Computed values

Compound & Space group & Functional & Result \\
\hline
AuP2O6 & C2/c, #15 & HSE06 & largest absolute integrated magnetization in any Au atomic sphere 0.59 μB \\
Cs2U(BO3)2 & R-3m, #166 & HSE06 & largest absolute integrated magnetization in any U atomic sphere 1.70 μB \\
Ca2Zn2Si3 & Cmcm & r2SCAN & formation energy -0.40 eV/atom \\
Ca4GaNbO8 & P21/c, #14 & r2SCAN & ΔE_hull 17 meV/atom; cohesive energy of the solid 5.91 eV/atom; mass density 4.00 g/cm³ \\